Computed values

Ir (iridium) (Fm-3m, #225), free-standing 0.77 nm thick (100) film, slab of 4 atomic layers, ordered O adlayer (6.7 atoms/nm²) on the top surface, 300 K, transport along [011], projected onto atomic spheres
functional: r2SCAN
relative contribution of adsorbed oxygen to the ballistic conductance: 4.3 %
proportion of the total ballistic conductance G_bal in atomic plane 1, counting from the top: 26.4 %
proportion of the total ballistic conductance G_bal in atomic plane 2, counting from the top: 21.4 %
proportion of the total ballistic conductance G_bal in atomic plane 3, counting from the top: 20.8 %
proportion of the total ballistic conductance G_bal in atomic plane 4, counting from the top: 27.1 %